PBE+U gives BaO₆PbSn₂ in #107 a CBM effective mass of 0.20 m0.

DFT-PBEsol gives Ca₂ISb in #156 a CBM effective mass of 0.66 m0.

DFT (LDA) gives CdS in #186 (keeping the CdSe lattice) a CBM effective mass of 0.08 m0. Experimentally, unstrained CdS (P63mc) has an electron mass of 0.2 m_e (0 K).

SCAN predicts that ordered In₀.₂₅Ga₀.₂₅Al₀.₅N in #111 has a CBM effective mass of 0.22 m0.

DFT (r2SCAN) predicts that As₂B₄NP in #111 has a CBM effective mass of 0.32 m0.

DFT-PBEsol predicts that GeSi₁₃ in #8 has a CBM effective mass of 0.26 m0.

DFT-PBEsol gives MgZrO3 in P4mm a CBM effective mass of 0.44 m0.

DFT-PBEsol predicts that ordered Mg₀.₂₅Cd₀.₂₅Zn₀.₅O in #38 (+1.6% uniaxial deformation along [010], cell otherwise fixed) has a CBM effective mass of 0.17 m0.